compound, system, functional, remark, isotropic part of the ²⁹Si hyperfine tensor [MHz], anisotropic HF interaction constant b for ²⁹Si (defined by A∥ = a + 2b) [MHz]
diamond cubic elemental silicon, "carbon-nitrogen pair (C_Si–N_i), charge 0, spin 1/2, about C1 symmetry, nucleus: Si with 4 Si at 2.32 to 2.41 Å, 2.37 Å from the atom with the most spin", DD-PBE0 on HSE06 geometries, the isotropic part lacks core polarization, -43.1, -3.29